DFT results

With DFT (r2SCAN), we obtain for In3Th in Pm-3m, No. 221 a number of electrons in occupied 5p states per In atom of 1.8 and a mean energy of the filled indium 5p states measured from the Fermi level of -2.82 eV. Calculations on Al2GaScO6 in C2/c, No. 15 with DFT (r2SCAN) yield a shear modulus of elasticity of 85.6 GPa, a Young modulus of 222 GPa, a Poisson ratio (ν) of 0.30, a mass density of 4.14 g/cm^3, a bulk modulus of 179 GPa and a Ranganathan–Ostoja-Starzewski anisotropy index of 0.48. With DFT (r2SCAN), we obtain for InHf4GeC2 in P-6m2, No. 187 a mean energy of the filled germanium 4s states measured from the Fermi level of -8.80 eV, a number of electrons in occupied 4p states per Ge atom of 2.8, a mean energy of the filled germanium 4p states measured from the Fermi level of -3.00 eV, a number of electrons in occupied 2p states per C atom of 3.3 and a mean energy of the filled carbon 2p states measured from the Fermi level of -3.76 eV. Calculations on CuMnSb2 in Amm2, No. 38 with DFT (r2SCAN) yield a number of electrons in occupied 3d states per Mn atom of 5.6, a mean energy of the filled manganese 3d states measured from the Fermi level of -3.24 eV, a number of electrons in occupied 3d states per Cu atom of 9.7, a mean energy of the filled copper 3d states measured from the Fermi level of -3.37 eV, a number of electrons in occupied 5s states per Sb atom of 1.8 and a mean energy of the filled antimony 5s states measured from the Fermi level of -9.41 eV. With hybrid DFT (HSE06), we obtain for BiSrO2F in P2_1/m, No. 11 a calculated energy band gap of 3.76 eV. Calculations on PdEu in Cmcm, No. 63 with DFT (r2SCAN) yield a main component Vzz of the EFG tensor at Eu of -2.00 ×10²¹ V/m², a (Vxx − Vyy)/Vzz at the Eu site of 0.56, an absolute value of eQV_zz/h at the europium nucleus of 43.7 MHz, a position of the highest-frequency peak in the europium NQR spectrum of 12.4 MHz, a main component Vzz of the EFG tensor at Pd of 6.05 ×10²¹ V/m² and a (Vxx − Vyy)/Vzz at the Pd site of 0.31. Calculations on GaCdCl3 in Pnma, No. 62 with r2SCAN+rVV10 yield an average Bader charge of Cd of 1.21 e, an average Bader charge of Ga of 0.75 e and an average Bader charge of Cl of -0.65 e. With DFT (r2SCAN), we obtain for Ru2WMg in Fm-3m, No. 225 a density of states at the Fermi level with spin-orbit coupling of 0.10 per eV per atom and a cohesive energy with SOC of 5.55 eV/atom. Calculations on BaPuAs2O8 in C2/m, No. 12 with DFT (r2SCAN) yield a VB effective density of states at 300 K of 2e+20 per cm³, an energy offset ΔE to the next same-spin valence band of 0.23 eV and an energy distance to the opposite-spin VBM of 1.02 eV. Calculations on Ba4PdI4 in C2/m with r2SCAN+rVV10 yield a stiffness coefficient c46 of 0.5 GPa. With r2SCAN+U shifted to the HSE06 gap, we obtain for PuNiTlF6 in P-31c, No. 163 an energy at which direct absorption first reaches 1 per micrometre of 4.69 eV, a calculated absorption threshold measured from the band-gap energy of 0.83 eV, an energy at which direct absorption first reaches 10 per micrometre of 7.22 eV, a direct absorption coefficient at 589 nm of 0.00 per μm and an ideal PCE at 0.5 μm absorber thickness (direct transitions only) of 0.0 %. With r2SCAN+rVV10, we obtain for AcIn2NaBr6 in R3, No. 146 a basal-plane hole effective mass of 4.0 m_0 and a mh* (∥ c) of 5.9 m_0.